DFT results

interstitial H near the interface of amorphous Al2O3 on amorphous InGa3Zn2O8, 1.3 Å into the amorphous InGa3Zn2O8 from interface 2, bonded to 1 O at charge +1, bonded to 1 Ga + 1 In at charge -1; HISS (remark: one site in one model; shallow levels aren't counted); only stable charge state within the gap of amorphous InGa₃Zn₂O₈: 1 e